Computed values

| Crystal | Symmetry | System | Functional | Remark | Result |
|---|---|---|---|---|---|
| amorphous SiO2 with 4.1 OH per nm² | - | triethylaluminium adsorbed, 1.45 nm² cell | r²SCAN+rVV10 | one patch of a glass that a learned potential made; the slab has a lower form | Δμ per cell on adsorption (positive for positive end outward) -0.03 e Å; zero-point energy (ZPE) contribution to the adsorption energy 0.07 eV; entropy change on adsorption (harmonic approximation, 250 °C, 1 bar) -223 J/(mol K) |
| monolayer WS2 | - | etch step ClF3(g) → ClF2 (near the surface, with no covalent bond to it) + F (on 1 S), where the ClF2 is held as an anion (ClF3 breaking its Cl-F bond), 1.39 nm² supercell | transition-state theory on rev-vdW-DF2//r²SCAN+rVV10 | not checked against measurements | log₁₀[r(1 Torr, 250 °C)/s⁻¹] for reaction from the gas phase (r per free site) 3.8; log₁₀[r(1 Torr, 600 °C)/s⁻¹] for reaction from the gas phase (r per free site) 3.4; log10 of the rate constant in s⁻¹ for reaction from the adsorbed state at 25 °C 10.1; log10 of the rate constant in s⁻¹ for reaction from the adsorbed state at 250 °C 11.3; log10 of the rate constant in s⁻¹ for reaction from the adsorbed state at 600 °C 12.0 |
| Cl at the Σ11 [1-10] symmetric tilt grain boundary with (113) boundary plane in fcc Ir | - | on Ir sites, solute coverage 1.17 atoms/nm² | DFT-r2SCAN | - | shortest Cl–Ir interatomic distance 2.26 angstrom; Bader charge on the chlorine solute -0.33 e; segregation-induced normal expansion of the grain boundary, relative to the undecorated boundary 0.02 angstrom |
| gas-phase dissociative electron attachment e⁻ + ZnCl2(NCMe) → ZnCl(NCMe) + Cl⁻ | - | NCMe: acetonitrile | r²SCAN-D4//ωB97X-D3(BJ) | not checked against measurements | thermodynamic energy threshold E_thr at 0 K 0.98 eV |
| gas-phase reaction PH2(iPr) → PH3 + propene | - | - | transition-state theory on r²SCAN-D4//PBE0-D3(BJ) | not checked against measurements | log10 of the high-pressure-limit rate constant in s⁻¹ at 200 °C -14.9; log10 of the high-pressure-limit rate constant in s⁻¹ at 300 °C -9.9; log10 of the high-pressure-limit rate constant in s⁻¹ at 400 °C -6.4 |
| GaAs (gallium arsenide) | F-43m | As on Ga's site at the As core of the 90° Shockley partial, Burgers vector 1/6⟨112⟩, line along ⟨110⟩, glide plane (111), core structure: glide set, with the double-period reconstruction, one defect per 16.0 Å of line | dielectric-dependent r²SCAN hybrid on r²SCAN geometries | the same calculation in r2SCAN missed its lab check in Si; includes the potential of a charged line, which depends on the cell | segregation energy from the bulk (charge state +1) to the dislocation core (charge state -2), Fermi level at mid-gap, sign chosen so that positive means attraction 1.26 eV |
| H2* + Br* → HBr* + H* on Al3Ta (110), Al-terminated surface | - | - | optB88-vdW//rev-vdW-DF2 | not checked against measurements | energy change of the surface reaction, each species adsorbed on its own 1.59 eV |
| Ru(hcp)(0001) / a-W2C, about 10 Å, melt-quenched / Ru(hcp)(0001) | - | best of 3 small samples by total energy, bottom/middle/top order, close-packed rows ∥ close-packed rows | PBEsol + Landauer transport | the same calculation in r2SCAN missed its lab check on sharp joins of pure metals; a learned potential made the glass; the film has reacted with the leads | Sharvin-corrected specific resistance 2.17 fΩ m²; R̄ 78.5 %; ballistic Landauer conductance per unit area 0.3620 ×10¹⁵ S/m² |
| the third transition state in the aqueous cleavage of the Si-Si bond of Si(OH)2-Si on an edge of a ten-atom cage cut from silicon and capped with H, as on a (100) face (a cluster model of silicon) by F⁻ | - | 3 further explicit waters, etchant at 1 mol/L, associative path; at this point: H transfer | B3LYP-D4/C-PCM | - | distance between the central Si and the leaving Si 4.163 angstrom; imaginary frequency (absolute value) 1216 cm⁻¹ |
| reaction Ru(acac)3* → Ru(acac)2* + acac* on Ru(0001) precovered with 0.6 acac per nm² | - | 1.59 nm² cell, acac: acetylacetonate | harmonic transition-state theory on r²SCAN+rVV10//rev-vdW-DF2 | the same calculation in rev-vdW-DF2 missed its lab check on clean surfaces' barriers; the barrier may be too high, as the path starts above the reactants' lowest state; DFT didn't follow the whole path; may be too fast, as any rise to the separated fragments isn't counted | log10 of the forward rate constant in s⁻¹ at 200 °C 0.1; log10 of the forward rate constant in s⁻¹ at 300 °C 2.3; log10 of the forward rate constant in s⁻¹ at 400 °C 3.8 |
| acac* + NH3* → Hacac* + NH2* on Rh(211) | - | Hacac: acetylacetone (enol), acac: acetylacetonate | rev-vdW-DF2 | - | N-H bond length in the transition state (breaking bond) 1.46 angstrom; O-H bond length in the transition state (forming bond) 1.13 angstrom; absolute value of the transition-state imaginary frequency, frozen slab 946 cm⁻¹; q_ads(TS), net Bader charge -0.61 e; ZPE correction to the forward barrier -0.15 eV |
| elementary step Ti(CH3)2* → Ti(CH2)(CH3)* + H* on the Si-terminated (210) surface of TiSi (cell with b < c < a) | - | - | harmonic transition-state theory on RPBE//rev-vdW-DF2 | - | log10 of the forward rate constant in s⁻¹ at 200 °C 2.5; log10 of the forward rate constant in s⁻¹ at 300 °C 4.3; log10 of the forward rate constant in s⁻¹ at 400 °C 5.7; log10 of the reverse rate constant in s⁻¹ at 300 °C, per site at unit coverages 9.7 |
| unrelaxed (coherent) Si0.75Ge0.25(001)-(2×1) layer with the in-plane lattice of Si, −1.0% strain, H-terminated surface | - | reaction H* + H* → H2(g) (recombinative desorption) at neighbouring atoms of two dimers in one row (Si-H and Si-H), surface cell area 2.36 nm² | r²SCAN+rVV10 | one random arrangement of the alloy | R(H-H) in the transition-state geometry, new bond 0.79 angstrom; TS bond length of the shorter of the two Si–H bonds that are cleaved 2.32 angstrom; TS bond length of the longer of the two Si–H bonds that are cleaved 2.33 angstrom; lower bound on the imaginary frequency of the transition state 287 cm⁻¹ |
| β-silicon nitride | P6_3/m | Hf atom occupying a Si lattice site next to a Mg atom occupying a Si lattice site, charge -1, C1 but nearly Cs symmetry, local vibrational mode: the 2nd highest of 2, mostly of atoms other than the defect's Mg | DFT-r2SCAN | - | fraction of the mode's kinetic energy on an N atom 1.90 Å from the defect's Mg (larger fraction of 2 such atoms) 0.47; mode kinetic energy fraction on N at 1.90 Å from the defect Mg atom (lower value of 2 such neighbors) 0.28 |
| Si(111):H (1 H on each outermost Si) | - | recoil ejection of SiH from the surface, kick 25° from the outward normal at a random open azimuth to the group SiH as a whole, which has 3 Si-Si bonds to the surface and whose Si lies 1.50 Å below the highest atom, 1.15 nm² cell at 0 K | r²SCAN+rVV10 on r²SCAN geometries | the same calculation in r2SCAN missed its lab check on differences between elements' cohesive energies | neutral SiH removal energy at frozen geometry 7.11 eV |
| PH on Co(0001) | - | - | rev-vdW-DF2 | this method missed its lab check | ΔE_form (ref. PH3(g) and H2(g)) -1.51 eV |
| the aqueous equilibrium [FeF2(H2O)4]⁺ ⇌ [FeF2(OH)(H2O)3] + H⁺ | - | - | r²SCAN-D4/SMD//B3LYP-D4 with no outer waters and a literature proton hydration energy | the same calculation in ωB97M-V/SMD missed its lab check; the method's mean absolute error on like measurements is 4.0 log units | pKa value at 25 °C 2.6 |
| Cl on O's site in amorphous Ga-Zn oxide (Ga:Zn = 1:2) | - | at an O site originally bonded to Ga at 1.92 Å, Zn at 1.96 Å, Zn at 1.99 Å, Zn at 2.09 Å, Fermi level at the conduction band minimum, against ½Cl2 and ½O2 | DFT-r2SCAN | a learned potential made the glass; not checked against measurements; one site in one model; includes a lasting rearrangement of the glass | formation energy of the defect in the +1 charge state 1.14 eV |
| reaction Al(CH3)2Cl* → Al(CH3)2* + Cl* on Al-terminated θ-CuAl2(001) precovered with 2.2 acac per nm² | - | 1.83 nm² cell, acac: acetylacetonate | rev-vdW-DF2 | the layer has a lower arrangement that the search missed; the saddle has no imaginary mode on a rigid slab; the surface itself rearranges | Al-Cl bond length in the transition state (breaking bond) 3.23 angstrom; q_ads(TS), net Bader charge -0.28 e; ZPE correction to the forward barrier -0.02 eV |
| MoCl5* → MoCl4* + Cl* on Mo(110) precovered with 10.7 O/nm² | - | 1.12 nm² surface supercell | harmonic transition-state theory on optB88-vdW//rev-vdW-DF2 | the same calculation in rev-vdW-DF2 missed its lab check on clean surfaces' barriers; the layer rearranges into a higher form than its reference, and a lower one may exist; it may split as it lands; the layer has a lower arrangement that the search missed; further bonds break past the saddle | log10 of the forward rate constant in s⁻¹ at 200 °C 6.6; log10 of the forward rate constant in s⁻¹ at 300 °C 7.7; log10 of the forward rate constant in s⁻¹ at 400 °C 8.5 |
| amorphous WO3, OH coverage 4.1 nm⁻² (native WOx model) | - | reaction O-H* + RuO4 → O* and (RuO4·H)*, lateral cell area 1.46 nm², under 10 Pa of gas | transition-state theory on r²SCAN+rVV10 | this method missed its lab check on sticking probabilities; one patch of a glass that a learned potential made; the product can fall back, so it assumes a further step that takes 1 s; with estimated vibrations | log10 of net reaction events per site per second at 150 °C, disregarding competing reactions -17.5; log10 of net reaction events per site per second at 250 °C, disregarding competing reactions -16.4; log10 of net reaction events per site per second at 350 °C, disregarding competing reactions -15.6; log10 of net reaction events per site per second at 450 °C, disregarding competing reactions -15.0 |
| non-crystalline In–Ga–Zn oxide with [In]:[Ga]:[Zn] = 2:1:2 | - | O atom (bonded to 2 In and 1 Ga; 3.33 Å from the defect) at an O vacancy (charge +2; the missing O was bonded to 3 In; nearest metals In at 2.5 Å, In at 2.5 Å, In at 2.5 Å, In at 3.3 Å and Zn at 3.4 Å) | DFT-r2SCAN | such values missed their lab check; a learned potential made the glass; includes a lasting rearrangement of the glass | oxygen-17 quadrupolar coupling C_Q 2.85 MHz; EFG asymmetry parameter η 0.88 |
| gas-phase ligand exchange between In(CH3)3 and SiH2I2 to form In(CH3)2I and SiH2ICH3 | - | - | r²SCAN-D4//ωB97X-D3(BJ) | not checked against measurements | activation enthalpy ΔH‡ at 298 K for the singlet pathway from isolated reactants 57.0 kJ/mol |
| flat, uncovered (101) face of Ru2Al3 in the Os2Al3 structure, ending in a layer of Al atoms | - | cleavage plane chosen to leave the surface layer 0.60 Å above the adjacent (Ru) layer, primitive (1×1) cell | DFT-r2SCAN | not checked against measurements | R_inter (fraction of electrons reflected into another band) 0.34 |
| Sc4Ru7Ge6 | Im-3m | geometry optimized at the r²SCAN level | r²SCAN with spin–orbit coupling + Boltzmann transport with a constant mean free path | not checked against measurements | transverse ordinary magnetoresistance Δρ/ρ0 (three-axis mean, B × mean free path = 100 T·nm) 3.0 %; transverse ordinary magnetoresistance Δρ/ρ0 (three-axis mean, B × mean free path = 1000 T·nm) 81 %; longitudinal orbital magnetoresistance Δρ/ρ at Bℓ = 100 T nm, averaged over three axes 1.7 %; longitudinal orbital magnetoresistance Δρ/ρ at Bℓ = 1000 T nm, averaged over three axes 21 % |
| reaction Ru(CH2C(CH)CH2)* → Ru* + CH2C(CH)CH2* on Ru/Si-terminated CsCl-type RuSi(110) | - | - | harmonic transition-state theory on optB88-vdW//rev-vdW-DF2 | the same calculation in rev-vdW-DF2 missed its lab check on barriers | log10 of the forward rate constant in s⁻¹ at 200 °C -2.4; log10 of the forward rate constant in s⁻¹ at 300 °C 0.3; log10 of the forward rate constant in s⁻¹ at 400 °C 2.2; log10 of the reverse rate constant in s⁻¹ at 300 °C, per site at unit coverages 10.2 |
| gaseous Co(acac)3⁺ | - | doublet, cation of: tris(acetylacetonato)cobalt | ωB97X-D3(BJ) | - | stockholder (Hirshfeld) charge on Co 0.32 e; least positive Hirshfeld charge on one acetylacetonato ligand 0.03 e; most positive Hirshfeld charge on one acetylacetonato ligand 0.61 e; net Hirshfeld spin population at the Co site 0.02; lowest Hirshfeld spin population on one acetylacetonato ligand 0.00; highest Hirshfeld spin population on one acetylacetonato ligand 0.96 |
| non-crystalline In–Ga–Zn oxide with [In]:[Ga]:[Zn] = 2:1:3 | - | O atom (bonded to 1 In, 1 Ga and 2 Zn; 2.84 Å from the defect) at an O vacancy holding one H (charge +1; as H on metal; the missing O was bonded to 1 In, 2 Ga and 1 Zn; nearest metals Ga at 1.8 Å, Zn at 2.0 Å, Ga at 2.3 Å, In at 2.6 Å and In at 3.3 Å) | LAK on r²SCAN geometries | such values missed their lab check; a learned potential made the glass | oxygen-17 quadrupolar coupling C_Q -2.24 MHz |
| wurtzite-structure ZnO | - | +1% biaxial strain in the (0001) plane of the film | DFT-r2SCAN | the same calculation in HSE06 missed its lab check | theoretical VBM–CBM gap 1.3 eV |
| non-crystalline In–Ga–Zn oxide with [In]:[Ga]:[Zn] = 1:3:2 | - | Zn atom (bonded to 3 O; to 4 O without the defect; 3.90 Å from the defect) at an O vacancy holding one H (charge +1; as H on metal; the missing O was bonded to 1 In, 1 Ga and 2 Zn; nearest metals Ga at 1.8 Å, Zn at 1.9 Å, In at 2.4 Å, Zn at 2.6 Å and Ga at 3.6 Å) | HSE06 on r²SCAN geometries | such values missed their lab check; a learned potential made the glass | C_Q(⁶⁷Zn) 53.8 MHz |
| non-crystalline In–Ga–Zn oxide with [In]:[Ga]:[Zn] = 4:1:1 | - | O atom (bonded to 3 In; 3.06 Å from the defect) at an O vacancy holding one H (charge +1; as H on metal; the missing O was bonded to 3 In and 1 Ga; nearest metals In at 2.2 Å, In at 2.2 Å, In at 2.3 Å, Ga at 2.4 Å and In at 3.1 Å) | DFT-r2SCAN | not checked against measurements; a learned potential made the glass; without the cell's charged background, about 0.2 eV higher per unit of positive charge; with the core hole its sign may differ | initial-state oxygen 1s core-electron binding energy minus its mean value in the film without defects -0.44 eV; O 1s binding energy shift in the initial-state approximation, relative to the same atom without the defect 0.04 eV |
| Sc-doped anatase TiO2 (3 Sc substituting for Ti and 1 interstitial Sc per 12 formula units) | - | minimum-energy configuration among those examined, symmetry P1, at zero applied stress | DD-PBE0 on r²SCAN+rVV10 geometries | not checked against measurements | theoretical VBM–CBM gap 4.2 eV |